Calculated properties

Task: estimate the DFT (r2SCAN) result for CsTlBr₃ (Fm3̄m).
Answer: magnetic moment 0.00 μB/atom

Task: estimate the DFT (r2SCAN) result for CsCl-type TaMo.
Answer: magnetic moment 0.00 μB/atom

Task: estimate the DFT (r2SCAN) result for Pd₆BePb (P4/mmm).
Answer: magnetic moment 0.00 μB/atom

Q: What does DFT (r2SCAN) give for Ti₄Co₇Si₄ (P4̄3m)?
A: The magnetic moment is 0.34 μB/atom.

Task: estimate the r2SCAN+rVV10 result for NbTcO₄Cl₄ (Amm2).
Answer: magnetic moment 0.00 μB/atom

Task: estimate the DFT (r2SCAN) result for KSi₃AsS₅ (P1).
Answer: magnetic moment 0.00 μB/atom

Q: What does DFT (r2SCAN) give for Rb3BP2 (C2/c)?
A: The magnetic moment is 0.00 μB/atom.

Q: What does r2SCAN+U give for NiMn2F6 (P2/m)?
A: The magnetic moment is 0.89 μB/atom.

Q: What does r2SCAN+rVV10 give for ordered AuI₀.₅Br₀.₅ (P4̄2₁m)?
A: The magnetic moment is 0.00 μB/atom.

Q: What does r2SCANh give for Hf4Nb2O13 (Ima2)?
A: The magnetic moment is 0.00 μB/atom.

Q: What does hybrid DFT (HSE06) give for Ba2MgUO6 (Fm-3m)?
A: The magnetic moment is 0.00 μB/atom.

Task: estimate the DFT (r2SCAN) result for Na₂Gd₂Ti₃O₁₀ (I4/mmm).
Answer: magnetic moment 0.00 μB/atom

Task: estimate the DFT-PBE result for Cs₂HfTe₃ (Cmcm).
Answer: magnetic moment 0.00 μB/atom

Task: estimate the DFT (r2SCAN) result for La₃NbSb₅ (P6̄2m).
Answer: magnetic moment 0.00 μB/atom

Q: What does r2SCAN+U give for Sr2Mn2AsF5 (I4mm)?
A: The magnetic moment is 0.00 μB/atom.

Q: What does DFT (r2SCAN) give for Li₃PaO₄ (P2/c)?
A: The magnetic moment is 0.00 μB/atom.